formula, symmetry, method, bulk modulus B [GPa]
Sc2AgSi2, "P4/mbm, #127", r²SCAN, 104
LaCu3Ga4O12, Im-3, r²SCAN, 215
RhAl2, Fd-3m, r²SCAN, 142
Sc3Se, "P-6m2, #187", r²SCAN, 66
Pb4Sb3, "R-3m, #166", r2SCAN+rVV10, 39
Li2Fe2W3O12, "Pbcn, #60", r²SCAN, 64
Tl2HfTe3, "P21/m, #11", r²SCAN, 24
Hg12Cd11TiO24, "C2/m, #12", r²SCAN, 93
niobium subcarbide, "Pnma, #62", LDA, 249
CuMn2O6, "P-31m, #162", r2SCAN+U+rVV10, 175
Zn2InGaO5, "R3m, #160", r²SCAN, 172
NiAl24B7N32, "P1, #1", r²SCAN, 205
Cs2TeSe2, Cmc21, r2SCAN+rVV10, 16
Ge2SiAs3, "C2/m, #12", r²SCAN, 24
double perovskite Ca2CoTeO6, -, r2SCAN+U, 147
Sc2FeRh5B2, "P4/mbm, #127", r²SCAN, 213
HoZrPt6, "P4/mmm, #123", r²SCAN, 215
iron(III) titanate, "C2/c, #15", r²SCAN, 203
CdZn4Te5, P3m1, r2SCAN+rVV10, 49
AsTe, "Fm-3m, #225", r2SCAN+rVV10, 71
Ti5AgSn3, "P63/mcm, #193", r2SCAN+rVV10, 121
MgNi3B2, "P6422, #181", r²SCAN, 208
Ni5Cu4, "I4/mmm, #139", r²SCAN, 194
pyrochlore Hg2Nb2O7, -, r²SCAN, 168